Computed values

We ran HSE06-D3(BJ)//r²SCAN+rVV10 with a ωB97M-V cluster correction on the etch step (*Si)SiF3 + H(g) → *Si• + SiHF3(g) (H• breaking the last Si-Si back bond; once the site has reacted with 2 F2) on Si(111) capped by a monolayer of F, one on each topmost Si (1.15 nm² supercell) (remark: not checked against measurements; an adsorbed atom starts beneath the surface) and found that its adsorption energy E_ads prior to reaction, with negative values for exothermic adsorption is 0.04 eV and its ΔE (separated reactants → separated products) is -2.18 eV.